Simulation summary

LDA predicts that MgZnF4 (space group Cmmm) (-2.25% biaxial strain in the (001) plane, other dimensions held) has a mean distance to the nearest neighbour of 1.925 Å, a shortest distance from Mg to its first shell of neighbours of 1.904 Å and a longest distance from Mg to its first shell of neighbours of 1.956 Å. PBE predicts that PdAl2Si2 (space group P-3m1) has a density of states within about 0.2 eV of the Fermi level of 0.303 states/eV per atom. PBE+D3(BJ) gives SrAl2B2Se7 (space group R32) (remark: doubtful) a hole mass (harmonic mean over directions) of 5.866 m_e. PBE+D3(BJ) gives InGaSe2Te (space group R3m) (at a pressure of 3 GPa) a calculated band gap of 0.00 eV.